crystal, symmetry, method, result, measured
SrCoPdO6, P-31c, DFT-r2SCAN, calculated density 4.932 g/cm^3; ⟨d_NN⟩ 1.921 Å; lattice parameter along the a axis 5.025 Å; unit cell dimension c 10.75 Å, -
CuPdTi₂, "Pm, no. 6", DFT-PBEsol, calculated density 7.637 g/cm^3; ⟨d_NN⟩ 2.661 Å; lattice parameter along the a axis 2.702 Å; lattice constant b 4.479 Å; unit cell dimension c 4.775 Å; β (conventional cell) 90.77 deg, -
trilithium nitride (Li₃N), "Cmcm, no. 63", DFT-HSE06, calculated density 1.740 g/cm^3; ⟨d_NN⟩ 2.036 Å; lattice parameter along the a axis 3.505 Å; lattice constant b 6.074 Å; unit cell dimension c 6.247 Å; d_min(Li–any atom) 2.021 Å, Li3N (phase not stated): density = 1.27 g/cm³ (hexagonal)
Co₄Pt₃, "Imm2, no. 44", DFT-PBEsol, calculated density 15.45 g/cm^3; ⟨d_NN⟩ 2.484 Å; lattice parameter along the a axis 2.642 Å; lattice constant b 3.583 Å; unit cell dimension c 18.65 Å; Co-site bond length averaged over the 12 nearest neighbours 2.583 Å, -
KTe₃, "C2/m, no. 12", DFT-PBEsol, calculated density 4.458 g/cm^3; ⟨d_NN⟩ 3.006 Å; lattice parameter along the a axis 16.12 Å; lattice constant b 5.816 Å; unit cell dimension c 6.725 Å; β (conventional cell) 94.37 deg, -
Hf3SnC4, Pm, DFT-r2SCAN, calculated density 10.47 g/cm^3; ⟨d_NN⟩ 1.933 Å; lattice parameter along the a axis 5.357 Å; lattice constant b 3.119 Å; unit cell dimension c 6.669 Å; β (conventional cell) 92.46 deg, -
YbPt, "Pm-3m, no. 221", DFT-r2SCAN, calculated density 15.02 g/cm^3, -
ScHf₂VC₄, "P2/m, no. 10", DFT-r2SCAN, calculated density 9.028 g/cm^3; ⟨d_NN⟩ 2.219 Å; lattice parameter along the a axis 5.491 Å; lattice constant b 3.201 Å; unit cell dimension c 5.548 Å; β (conventional cell) 109.2 deg, -
Pd₄In₂SnSb, "Pm, no. 6", DFT-r2SCAN, calculated density 9.590 g/cm^3; ⟨d_NN⟩ 2.673 Å; lattice parameter along the a axis 6.207 Å; lattice constant b 3.876 Å; unit cell dimension c 6.447 Å; β (conventional cell) 90.08 deg, -
Ti₂VMoS₈, "Pmm2, no. 25", r²SCAN+rVV10, calculated density 3.726 g/cm^3; ⟨d_NN⟩ 2.396 Å; lattice parameter along the a axis 3.252 Å; lattice constant b 12.12 Å; unit cell dimension c 5.645 Å; S-site bond length averaged over the 3 nearest neighbours 2.403 Å, -
CsYS₂, "R-3m, no. 166", DFT-HSE06, calculated density 4.092 g/cm^3; ⟨d_NN⟩ 2.949 Å; lattice parameter along the a axis 4.086 Å; unit cell dimension c 24.07 Å; Y-site bond length averaged over the 6 nearest neighbours 2.772 Å, -
Y₄Ni₃Pt, "P4/mmm, no. 123", DFT-PBEsol, calculated density 7.906 g/cm^3; ⟨d_NN⟩ 2.909 Å; lattice parameter along the a axis 4.753 Å; unit cell dimension c 6.758 Å; Ni-site bond length averaged over the 8 nearest neighbours 2.911 Å, -
BaMg₂Cd₃, "P4/mmm, no. 123", DFT-r2SCAN, calculated density 5.647 g/cm^3; ⟨d_NN⟩ 3.130 Å; lattice parameter along the a axis 3.659 Å; unit cell dimension c 11.49 Å; average distance from the Cd site to its first coordination shell 3.082 Å, -
MnAg₂Sn, "Fm-3m, no. 225", DFT-r2SCAN, calculated density 8.747 g/cm^3; ⟨d_NN⟩ 2.885 Å; lattice parameter along the a axis 6.662 Å; Ag-site bond length averaged over the 8 nearest neighbours 2.885 Å, -
BaSrSn2Br12, R-3m, DFT-PBEsol, calculated density 3.641 g/cm^3; ⟨d_NN⟩ 2.695 Å; lattice parameter along the a axis 12.04 Å; unit cell dimension c 15.49 Å; average distance from the Br site to its first coordination shell 2.631 Å, -
FeSb₂O₆, "P-31m, no. 162", DFT-PBEsol, calculated density 6.258 g/cm^3; ⟨d_NN⟩ 2.032 Å; lattice parameter along the a axis 5.216 Å; unit cell dimension c 4.452 Å; Fe-site bond length averaged over the 6 nearest neighbours 2.137 Å, -